DFT results

According to LDA, diamond (carbon) (at 1.5 GPa) has a lattice constant a of 3.529 Å, a density of 3.631 g/cm³, a mean distance to the nearest neighbour of 1.528 Å and a mean distance from the C site to its 4 nearest neighbours of 1.528 Å. In experiments on C (cubic, Fd-3m) at ambient pressure, a = 3.57 Å (298 K). In experiments on C (diamond, Fd-3m) at ambient pressure, the density is 3.51 g/cm³ (type IIa).

At the PBE level, CdZn11 [Pmm2] (+1% biaxial strain in the (100) plane) shows a lattice constant a of 2.771 Å, a lattice constant b of 14.04 Å, a lattice constant c of 4.891 Å, a density of 7.256 g/cm³, a mean distance to the nearest neighbour of 2.758 Å and a shortest distance from Cd to its first shell of neighbours of 2.771 Å.